Computed values

| Formula | Space group | Case | Method | Remark | Formation energy [eV] |
|---|---|---|---|---|---|
| A15 Mo3Pt | Pm-3n | neutral Pt-on-Mo antisite, 32-atom cell, Pt-rich | GGA-PBEsol | - | -0.24 |
| NbSi$_3$C$_4$ | R3m, #160 | neutral vacancy on the Si sublattice (site 1 of 3), 32-atom supercell, referenced to the pure elements | r²SCAN | - | 5.83 |
| ScGaN2 | R-3m | neutral Sc-on-Ga antisite, 28-atom cell, from the pure elements | GGA-PBE | doubtful: it includes the strain energy of another functional's geometry | -3.57 |
| Ga$_2$Al$_3$P$_4$As | Cm, #8 | neutral vacancy on the Ga sublattice (site 1 of 2), 30-atom supercell, referenced to the pure elements | WC | doubtful: it includes the strain energy of another functional's geometry | 4.53 |
| θ-Al$_2$O$_3$ | - | neutral vacancy on the O sublattice (site 2 of 3), O-rich limit, 60-atom supercell | GGA-PBE | - | 6.10 |
| GeHf5N8 | Pm | neutral N vacancy (site 4 of 8), 28-atom cell, from the pure elements | PET-OMat-S (machine-learned potential) | - | 0.88 |
| PdAuAg$_2$ | Pmm2, #25 | neutral vacancy on the Ag sublattice (next to 6 Ag, 4 Au and 2 Pd), 32-atom supercell, referenced to the pure elements | GGA-PBEsol | - | 0.90 |
| HfZrTi$_2$O$_8$ | P2, #3 | neutral Hf-on-Ti antisite defect (site 1 of 2), 24-atom supercell, referenced to the pure elements | r²SCAN | doubtful | -1.04 |
| Na$_6$Cl$_5$Br | C2/m, #12 | neutral vacancy on the Cl sublattice (site 1 of 3), 36-atom supercell, referenced to the pure elements | PBE+D4 | doubtful: it includes the strain energy of another functional's geometry | 4.81 |
| Bi3SbTe6 | - | neutral Te vacancy (site 4 of 6) in a sheet, 20-atom cell, from the pure elements | rSCAN | doubtful: it includes the strain energy of another functional's geometry | 1.96 |
| W$_2$AlN | P6$_3$/mmc, #194 | neutral vacancy on the Al sublattice, 32-atom supercell, referenced to the pure elements | r²SCAN | - | 1.85 |
| CsOs$_2$O$_6$ | I4$_1$/amd, #141 | neutral vacancy on the Os sublattice, 36-atom supercell, referenced to the pure elements | GGA-PBE | doubtful: it includes the strain energy of another functional's geometry | 3.53 |
| Nb | Im-3m | neutral Nb interstitial, 32-atom cell, from the pure elements | GFN1-xTB (tight binding) | - | 4.44 |
| WMoSe4 | P-6m2 | neutral Li interstitial, 24-atom cell, from the pure elements | rVV10 | - | -0.24 |
| Sb$_2$STe$_2$ | R3m, #160 | neutral vacancy on the Sb sublattice (3-fold site), 35-atom supercell, referenced to the pure elements | PET-OMat-S+D3(BJ) (machine-learned potential) | - | 1.09 |
| B5P3As2 | R3m | neutral Li interstitial, 40-atom cell, from the pure elements | GGA-PBEsol | - | 1.45 |
| epsilon-Ti2N | P42/mnm | neutral O interstitial, 24-atom cell, N-rich | r²SCAN | - | -4.39 |
| NiAs-type SnCu | - | neutral H interstitial, Cu-rich limit, 32-atom supercell | PBE+D3(BJ) | doubtful: it includes the strain energy of another functional's geometry | 0.92 |
| TaWS$_2$Se$_2$ | P3m1, #156 | neutral vacancy on the S sublattice (next to 3 W), 24-atom supercell, referenced to the pure elements | PBE+D3(BJ) | - | 3.92 |
| GeSi$_3$O$_8$ | Cmmm, #65 | neutral vacancy on the O sublattice (site 1 of 3), 24-atom supercell, referenced to the pure elements | GGA-PBEsol | - | 5.28 |
| SnGe5 | P3m1 | neutral Sn vacancy, 24-atom cell, Ge-rich | LDA | doubtful: it includes the strain energy of another functional's geometry | 2.53 |
| ScNbH$_2$ | Pmmm, #47 | neutral vacancy on the Nb sublattice, 32-atom supercell, referenced to the pure elements | PET-OMAD-S (machine-learned potential) | - | 2.07 |
| Hf$_2$ZrSe$_5$Te | - | neutral Te-on-Se antisite defect (site 3 of 5) in a sheet, 27-atom supercell, referenced to the pure elements | PET-OMat-S (machine-learned potential) | - | 0.77 |
| LiCrSi2O6 | C2/c | neutral Si vacancy, 40-atom cell, from the pure elements | r²SCAN | doubtful | 11.58 |